crystal; symmetry; case; method; remark; result
ZnO (zinc oxide); -; Sn–Sn defect pair (SnZn–SnZn), in the q = +2 charge state; r²SCAN; -; "2-atom average of the Zn net atomic charge (Bader) at 3.6 Å from the defect center 1.27 e; Q_Zn (Bader, single atom at r = 3.7 Å from the defect centre) 1.28 e"
InGaZnO4 (IGZO); P2/m; Zn vacancy (VZn), Ga and Zn ordered in rows, charge -2, atom: Zn with 5 O at 1.96 to 2.12 Å, 3.1 Å from the defect; r²SCAN; -; "ground-state partial charge on zinc from Bader analysis 1.35 e; Zn Bader charge variation ΔQ with respect to the perfect lattice 0.02 e"
one zinc atom on an unsupported 1H-phase WS2 monolayer with one sulfur vacancy on the upper side; -; as adsorbed, incident from above; r2SCAN+rVV10; -; "q_Bader(Zn) 0.33 e; atomic moment of zinc by Hirshfeld analysis 0.22 Bohr magnetons; total spin moment M_tot 2 Bohr magnetons; distance of closest approach between Zn and W atoms 2.61 Å"
single Zn atom on free-standing ML 1H-WSe2 with an in-plane Se divacancy, both vacancies in the top face at adjacent sites; -; as adsorbed, incident from above; r2SCAN+rVV10; -; "q_Bader(Zn) 0.19 e; atomic moment of zinc by Hirshfeld analysis 0.00 Bohr magnetons; total spin moment M_tot 0 Bohr magnetons; distance of closest approach between Zn and W atoms 2.54 Å"
one zinc atom on an unsupported 1H-phase MoS2 monolayer with one sulfur vacancy on the upper side; -; as adsorbed, bottom-side approach; r2SCAN+rVV10; -; "q_Bader(Zn) 0.12 e; atomic moment of zinc by Hirshfeld analysis 0.00 Bohr magnetons; total spin moment M_tot 0 Bohr magnetons; distance of closest approach between Zn and S atoms 3.13 Å"
added Zn atom in a-Al3O3N; -; defect charge +1, energetically preferred site of each cell, arithmetic mean over cells; r²SCAN; a learned potential made the glass; "q_Bader(Zn) 0.77 e; total spin moment M_tot 1 Bohr magnetons"
RuAl (ruthenium aluminide); Pm-3m; Zn substituting for Ru (ZnRu); r²SCAN; -; "Zn Bader charge -0.39 e; magnetic moment on the Zn atom 0.0 Bohr magnetons; relaxation volume 1.6 Å3; shortest zinc-aluminum distance 2.69 Å; shortest zinc-ruthenium distance 2.91 Å"
one Zn adatom on free-standing monolayer h-BN with a tetravacancy (one N and its three neighbours removed) with O substituted at all 6 rim sites; -; at the relaxed adatom position; r2SCAN+rVV10; -; "q_Bader(Zn) 0.04 e; atomic moment of zinc by Hirshfeld analysis 0.00 Bohr magnetons; total spin moment M_tot 0 Bohr magnetons; distance of closest approach between Zn and O atoms 3.40 Å; distance of closest approach between Zn and B atoms 3.68 Å"